DFT results

With r²SCAN+rVV10+SOC, we obtain for the (100) surface of TaW3 (Immm) (9.5 Å film) a vacuum work function of 4.28 eV.